1. amorphous oxide of In and Ga in the atomic ratio 1:1, O atom (bonded to 2 In and 2 Ga; 3.55 Å from the defect) at interstitial H (charge +1; as a hydroxyl; nearest metals In at 2.6 Å, In at 2.7 Å, Ga at 2.8 Å, In at 2.8 Å and Ga at 2.9 Å): r2SCAN meta-GGA (remark: not checked against measurements; a learned potential made the glass; without the cell's charged background, about 0.2 eV higher per unit of positive charge; with the core hole its sign may differ) ΔE_B(O 1s, initial state) with respect to the pristine-film O average 1.05 eV, initial-state oxygen 1s core-electron binding energy minus that of the same atom without the defect 0.06 eV
2. amorphous oxide of Ga and Zn in the atomic ratio 5:1, O atom (neighbours Ga at 1.85 Å (which has 4 O), Ga at 1.88 Å (5 O), Zn at 2.02 Å (4 O)), defect-free quenched configuration #1: r2SCAN meta-GGA (remark: not checked against measurements; a learned potential made the glass) ΔE_B(O 1s, initial state) with respect to the pristine-film O average -0.08 eV
3. amorphous In-Ga-Zn oxide (In:Ga:Zn = 10:1:1), O atom (bonded to 4 In; 2.92 Å from the defect) (the higher in shift of 2 such) at an O vacancy holding two H (charge +2; as one H on metal and a hydroxyl; the missing O was bonded to 4 In; nearest metals In at 2.1 Å, In at 2.2 Å, In at 2.3 Å, In at 2.3 Å and In at 3.4 Å): r2SCAN meta-GGA (remark: not checked against measurements; a learned potential made the glass; without the cell's charged background, about 0.2 eV higher per unit of positive charge; with the core hole its sign may differ) ΔE_B(O 1s, initial state) with respect to the pristine-film O average 0.40 eV, initial-state oxygen 1s core-electron binding energy minus that of the same atom without the defect 0.13 eV
4. a-InGaZnO₄ (cooling rate 270 K/ps), O atom (bonded to 3 In and 1 Zn; 3.52 Å from the defect) at interstitial H (charge +1; as a hydroxyl; nearest metals Zn at 2.2 Å, Ga at 2.4 Å, Zn at 2.6 Å, Zn at 2.7 Å and In at 2.7 Å): r2SCAN meta-GGA (remark: not checked against measurements; a learned potential made the glass; without the cell's charged background, about 0.2 eV higher per unit of positive charge; with the core hole its sign may differ) ΔE_B(O 1s, initial state) with respect to the pristine-film O average 0.25 eV, initial-state oxygen 1s core-electron binding energy minus that of the same atom without the defect 0.07 eV
5. amorphous In-Ga-Zn oxide (In:Ga:Zn = 2:1:3), O atom (neighbours Ga at 1.89 Å (which has 4 O), In at 2.14 Å (5 O), In at 2.24 Å (5 O), In at 2.32 Å (5 O); 2.71 Å from the defect) at interstitial H (charge -1; as H on metal; nearest metals Ga at 1.7 Å, Zn at 2.0 Å, Zn at 2.4 Å, Zn at 2.8 Å and Zn at 3.2 Å): r2SCAN meta-GGA (remark: not checked against measurements; a learned potential made the glass; usually not the lowest form at this charge; without the cell's charged background, about 0.2 eV higher per unit of positive charge; with the core hole its sign may differ) ΔE_B(O 1s, initial state) with respect to the pristine-film O average -0.19 eV, initial-state oxygen 1s core-electron binding energy minus that of the same atom without the defect 0.43 eV
6. In-Ga-Zn oxide (amorphous, 1:4:1 metal atomic ratio), O atom (bonded to 3 Ga; 3.59 Å from the defect) at interstitial H (charge -1; as H on metal; nearest metals Ga at 1.6 Å, Ga at 2.2 Å, Ga at 3.2 Å, Ga at 3.3 Å and In at 3.4 Å): r2SCAN meta-GGA (remark: not checked against measurements; a learned potential made the glass; usually not the lowest form at this charge; includes a lasting rearrangement of the glass; without the cell's charged background, about 0.2 eV higher per unit of positive charge; with the core hole its sign may differ) ΔE_B(O 1s, initial state) with respect to the pristine-film O average -0.69 eV, initial-state oxygen 1s core-electron binding energy minus that of the same atom without the defect 0.17 eV
7. In-Ga-Zn oxide (amorphous, 2:1:1 metal atomic ratio), O atom (neighbours Ga at 1.86 Å (which has 4 O), In at 2.18 Å (4 O), In at 2.19 Å (5 O), Zn at 2.22 Å (4 O); 2.68 Å from the defect) at an O vacancy holding one H (charge +1; as H on metal; the missing O was bonded to 2 Ga and 1 Zn; nearest metals Ga at 1.8 Å, Zn at 1.9 Å, Ga at 2.6 Å, Ga at 2.7 Å and Ga at 3.7 Å): r2SCAN meta-GGA (remark: not checked against measurements; a learned potential made the glass; without the cell's charged background, about 0.2 eV higher per unit of positive charge; with the core hole its sign may differ) ΔE_B(O 1s, initial state) with respect to the pristine-film O average 0.78 eV, initial-state oxygen 1s core-electron binding energy minus that of the same atom without the defect 0.52 eV
8. In-Ga-Zn oxide (amorphous, 4:2:3 metal atomic ratio), O atom (bonded to 2 In and 1 Ga; 1.83 Å from the defect) at interstitial H (charge +1; as a hydroxyl; nearest metals In at 2.6 Å, In at 2.6 Å, In at 2.7 Å, Ga at 2.8 Å and In at 3.0 Å): r2SCAN meta-GGA (remark: not checked against measurements; a learned potential made the glass; without the cell's charged background, about 0.2 eV higher per unit of positive charge; with the core hole its sign may differ) ΔE_B(O 1s, initial state) with respect to the pristine-film O average 0.03 eV, initial-state oxygen 1s core-electron binding energy minus that of the same atom without the defect 0.40 eV
9. In-Ga-Zn oxide (amorphous, 1:3:2 metal atomic ratio), O atom (bonded to 2 Ga and 2 Zn; 2.48 Å from the defect) (the higher in shift of 2 such) at an O vacancy holding two H (charge 0; as two H on metals; the missing O was bonded to 1 Ga and 3 Zn; nearest metals Ga at 1.8 Å, Zn at 2.0 Å, Zn at 2.2 Å, Zn at 2.2 Å and Ga at 3.0 Å): r2SCAN meta-GGA (remark: not checked against measurements; a learned potential made the glass; with the core hole its sign may differ) ΔE_B(O 1s, initial state) with respect to the pristine-film O average 0.44 eV, initial-state oxygen 1s core-electron binding energy minus that of the same atom without the defect 0.39 eV
10. amorphous oxide of In and Zn in the atomic ratio 1:1, O atom (bonded to 2 In and 2 Zn; 2.84 Å from the defect) at interstitial H (charge -1; as H on metal; nearest metals In at 1.8 Å, Zn at 2.3 Å, Zn at 2.6 Å, Zn at 2.7 Å and In at 3.2 Å): r2SCAN meta-GGA (remark: not checked against measurements; a learned potential made the glass; usually not the lowest form at this charge; without the cell's charged background, about 0.2 eV higher per unit of positive charge; with the core hole its sign may differ) ΔE_B(O 1s, initial state) with respect to the pristine-film O average 0.07 eV, initial-state oxygen 1s core-electron binding energy minus that of the same atom without the defect -0.07 eV
11. amorphous In2O3, O atom (neighbours In at 2.07 Å (which has 5 O), In at 2.08 Å (6 O), In at 2.09 Å (5 O)), defect-free, quenched sample 2: r2SCAN meta-GGA (remark: not checked against measurements; a learned potential made the glass) ΔE_B(O 1s, initial state) with respect to the pristine-film O average -0.60 eV
12. amorphous oxide of In and Zn in the atomic ratio 1:3, O atom (bonded to 1 In and 3 Zn; 2.51 Å from the defect) at an O vacancy holding two H (charge 0; as two H on metals; the missing O was bonded to 3 In and 1 Zn; nearest metals In at 2.1 Å, Zn at 2.1 Å, In at 2.2 Å, In at 2.6 Å and Zn at 2.9 Å): r2SCAN meta-GGA (remark: not checked against measurements; a learned potential made the glass; with the core hole its sign may differ) ΔE_B(O 1s, initial state) with respect to the pristine-film O average -0.12 eV, initial-state oxygen 1s core-electron binding energy minus that of the same atom without the defect -0.26 eV
13. amorphous oxide of In and Ga in the atomic ratio 1:5, O atom (bonded to 3 Ga; 3.99 Å from the defect) at an O vacancy (charge 0; the missing O was bonded to 3 Ga; nearest metals Ga at 1.5 Å, Ga at 1.6 Å, Ga at 2.2 Å, Ga at 3.5 Å and Ga at 3.9 Å): r2SCAN meta-GGA (remark: not checked against measurements; a learned potential made the glass; with the core hole its sign may differ) ΔE_B(O 1s, initial state) with respect to the pristine-film O average 0.38 eV, initial-state oxygen 1s core-electron binding energy minus that of the same atom without the defect 0.32 eV
14. amorphous oxide of In and Zn in the atomic ratio 1:2, O atom (bonded to 1 In and 3 Zn; 3.57 Å from the defect) at interstitial H (charge -1; as H on metal; nearest metals Zn at 1.6 Å, Zn at 1.8 Å, Zn at 2.3 Å, Zn at 3.1 Å and In at 3.3 Å): r2SCAN meta-GGA (remark: not checked against measurements; a learned potential made the glass; usually not the lowest form at this charge; includes a lasting rearrangement of the glass; without the cell's charged background, about 0.2 eV higher per unit of positive charge; with the core hole its sign may differ) ΔE_B(O 1s, initial state) with respect to the pristine-film O average -0.30 eV, initial-state oxygen 1s core-electron binding energy minus that of the same atom without the defect -0.13 eV
15. In-Ga-Zn oxide (amorphous, 5:1:3 metal atomic ratio), O atom (bonded to 2 In and 1 Ga; 3.40 Å from the defect) at an O vacancy (charge +2; the missing O was bonded to 2 In and 1 Zn; nearest metals Zn at 2.0 Å, In at 2.4 Å, In at 2.5 Å, In at 3.4 Å and In at 3.5 Å): r2SCAN meta-GGA (remark: not checked against measurements; a learned potential made the glass; without the cell's charged background, about 0.2 eV higher per unit of positive charge; with the core hole its sign may differ) ΔE_B(O 1s, initial state) with respect to the pristine-film O average 0.16 eV, initial-state oxygen 1s core-electron binding energy minus that of the same atom without the defect -0.05 eV
16. amorphous In-Ga-Zn oxide (In:Ga:Zn = 1:2:1), O atom (bonded to 1 In and 2 Ga; 3.36 Å from the defect) at an O vacancy (charge 0; the missing O was bonded to 3 Ga; nearest metals Ga at 1.5 Å, Ga at 1.7 Å, Ga at 2.6 Å, Ga at 3.4 Å and Zn at 3.4 Å): r2SCAN meta-GGA (remark: not checked against measurements; a learned potential made the glass; with the core hole its sign may differ) ΔE_B(O 1s, initial state) with respect to the pristine-film O average 0.23 eV, initial-state oxygen 1s core-electron binding energy minus that of the same atom without the defect 0.21 eV
17. In-Ga-Zn oxide (amorphous, 2:1:2 metal atomic ratio), O atom (bonded to 3 In; 3.59 Å from the defect) at an O vacancy holding one H (charge +1; as H on metal; the missing O was bonded to 1 In, 1 Ga and 1 Zn; nearest metals Ga at 1.6 Å, Zn at 2.0 Å, In at 2.4 Å, Zn at 3.5 Å and Zn at 3.7 Å): r2SCAN meta-GGA (remark: not checked against measurements; a learned potential made the glass; without the cell's charged background, about 0.2 eV higher per unit of positive charge; with the core hole its sign may differ) ΔE_B(O 1s, initial state) with respect to the pristine-film O average -0.48 eV, initial-state oxygen 1s core-electron binding energy minus that of the same atom without the defect 0.22 eV
18. In-Ga-Zn oxide (amorphous, 3:2:1 metal atomic ratio), O atom (bonded to 3 In and 1 Ga; 2.51 Å from the defect) at interstitial H (charge +1; as a hydroxyl; nearest metals Ga at 2.4 Å, In at 2.6 Å, In at 2.9 Å, In at 2.9 Å and In at 3.1 Å): r2SCAN meta-GGA (remark: not checked against measurements; a learned potential made the glass; includes a lasting rearrangement of the glass; without the cell's charged background, about 0.2 eV higher per unit of positive charge; with the core hole its sign may differ) ΔE_B(O 1s, initial state) with respect to the pristine-film O average 0.16 eV, initial-state oxygen 1s core-electron binding energy minus that of the same atom without the defect -0.02 eV
19. amorphous Ga2O3, O atom (bonded to 3 Ga; 2.65 Å from the defect) (the 2nd highest in shift of 3 such) at an O vacancy holding two H (charge +2; as one H on metal and a hydroxyl; the missing O was bonded to 3 Ga; nearest metals Ga at 1.8 Å, Ga at 1.9 Å, Ga at 2.4 Å, Ga at 3.1 Å and Ga at 3.5 Å): r2SCAN meta-GGA (remark: not checked against measurements; a learned potential made the glass; without the cell's charged background, about 0.2 eV higher per unit of positive charge; with the core hole its sign may differ) ΔE_B(O 1s, initial state) with respect to the pristine-film O average -0.27 eV, initial-state oxygen 1s core-electron binding energy minus that of the same atom without the defect 0.38 eV
20. In-Ga-Zn oxide (amorphous, 1:3:6 metal atomic ratio), O atom (bonded to 1 In, 1 Ga and 2 Zn; 3.90 Å from the defect) at an O vacancy (charge 0; the missing O was bonded to 1 In, 2 Ga and 1 Zn; nearest metals Ga at 1.6 Å, Ga at 1.7 Å, Zn at 1.8 Å, In at 2.8 Å and Ga at 3.2 Å): r2SCAN meta-GGA (remark: not checked against measurements; a learned potential made the glass; with the core hole its sign may differ) ΔE_B(O 1s, initial state) with respect to the pristine-film O average 0.39 eV, initial-state oxygen 1s core-electron binding energy minus that of the same atom without the defect -0.07 eV
21. In-Ga-Zn oxide (amorphous, 5:1:6 metal atomic ratio), O atom (bonded to 2 In and 2 Zn; 3.70 Å from the defect) at interstitial H (charge +1; as a hydroxyl; nearest metals In at 2.6 Å, In at 2.6 Å, In at 2.7 Å, In at 2.8 Å and Zn at 3.5 Å): r2SCAN meta-GGA (remark: not checked against measurements; a learned potential made the glass; includes a lasting rearrangement of the glass; without the cell's charged background, about 0.2 eV higher per unit of positive charge; with the core hole its sign may differ) ΔE_B(O 1s, initial state) with respect to the pristine-film O average 0.07 eV, initial-state oxygen 1s core-electron binding energy minus that of the same atom without the defect 0.06 eV
22. In-Ga-Zn oxide (amorphous, 3:1:2 metal atomic ratio), O atom (bonded to 1 In, 1 Ga and 2 Zn; 2.66 Å from the defect) at interstitial H (charge +1; as a hydroxyl; nearest metals In at 2.6 Å, In at 2.6 Å, In at 2.7 Å, Ga at 2.8 Å and Ga at 2.9 Å): r2SCAN meta-GGA (remark: not checked against measurements; a learned potential made the glass; without the cell's charged background, about 0.2 eV higher per unit of positive charge; with the core hole its sign may differ) ΔE_B(O 1s, initial state) with respect to the pristine-film O average 0.43 eV, initial-state oxygen 1s core-electron binding energy minus that of the same atom without the defect -0.40 eV
23. amorphous oxide of Ga and Zn in the atomic ratio 2:1, O atom (neighbours Ga at 1.80 Å (which has 4 O), Ga at 1.90 Å (6 O), Zn at 1.99 Å (4 O)), defect-free quenched configuration #2: r2SCAN meta-GGA (remark: not checked against measurements; a learned potential made the glass) ΔE_B(O 1s, initial state) with respect to the pristine-film O average -0.57 eV
24. amorphous oxide of In and Zn in the atomic ratio 2:1, O atom (of a hydroxyl; neighbours In at 2.17 Å (which has 5 O), In at 2.19 Å (6 O); H at 0.991 Å; 0.99 Å from the defect) at interstitial H (charge +1; as a hydroxyl; nearest metals In at 2.4 Å, In at 2.7 Å, In at 2.8 Å, In at 2.9 Å and In at 3.3 Å): r2SCAN meta-GGA (remark: not checked against measurements; a learned potential made the glass; without the cell's charged background, about 0.2 eV higher per unit of positive charge; with the core hole its sign may differ) ΔE_B(O 1s, initial state) with respect to the pristine-film O average 0.19 eV, initial-state oxygen 1s core-electron binding energy minus that of the same atom without the defect 0.85 eV
25. amorphous oxide of In and Zn in the atomic ratio 1:5, O atom (bonded to 4 Zn; 3.02 Å from the defect) at interstitial H (charge -1; as a hydroxyl; nearest metals Zn at 2.3 Å, Zn at 2.3 Å, Zn at 2.6 Å, Zn at 2.7 Å and Zn at 2.9 Å): r2SCAN meta-GGA (remark: not checked against measurements; a learned potential made the glass; it may ionize in a larger cell; metals trap two of the electrons, and in HSE06 such forms are almost never as stable as charge +1; without the cell's charged background, about 0.2 eV higher per unit of positive charge; with the core hole its sign may differ) ΔE_B(O 1s, initial state) with respect to the pristine-film O average 0.18 eV, initial-state oxygen 1s core-electron binding energy minus that of the same atom without the defect 0.11 eV
26. In-Ga-Zn oxide (amorphous, 2:2:1 metal atomic ratio), O atom (bonded to 1 In and 2 Ga; 2.79 Å from the defect) at interstitial H (charge +1; as a hydroxyl; nearest metals In at 2.3 Å, Ga at 2.6 Å, In at 2.6 Å, In at 2.7 Å and Ga at 2.9 Å): r2SCAN meta-GGA (remark: not checked against measurements; a learned potential made the glass; without the cell's charged background, about 0.2 eV higher per unit of positive charge; with the core hole its sign may differ) ΔE_B(O 1s, initial state) with respect to the pristine-film O average -0.18 eV, initial-state oxygen 1s core-electron binding energy minus that of the same atom without the defect -0.17 eV
27. amorphous oxide of Ga and Zn in the atomic ratio 1:1, O atom (bonded to 1 Ga and 2 Zn; 3.68 Å from the defect) at an O vacancy holding two H (charge 0; as two H on metals; the missing O was bonded to 2 Ga and 1 Zn; nearest metals Ga at 1.8 Å, Zn at 1.9 Å, Ga at 2.2 Å, Zn at 3.2 Å and Ga at 3.2 Å): r2SCAN meta-GGA (remark: not checked against measurements; a learned potential made the glass; with the core hole its sign may differ) ΔE_B(O 1s, initial state) with respect to the pristine-film O average -0.28 eV, initial-state oxygen 1s core-electron binding energy minus that of the same atom without the defect -0.01 eV
28. amorphous In-Ga oxide (In:Ga = 2:1), O atom (bonded to 2 In and 1 Ga; 3.57 Å from the defect) at an O vacancy (charge 0; the missing O was bonded to 1 In and 2 Ga; nearest metals In at 1.7 Å, Ga at 1.8 Å, Ga at 2.5 Å, Ga at 3.3 Å and In at 3.4 Å): r2SCAN meta-GGA (remark: not checked against measurements; a learned potential made the glass; includes a lasting rearrangement of the glass; with the core hole its sign may differ) ΔE_B(O 1s, initial state) with respect to the pristine-film O average 0.45 eV, initial-state oxygen 1s core-electron binding energy minus that of the same atom without the defect 0.18 eV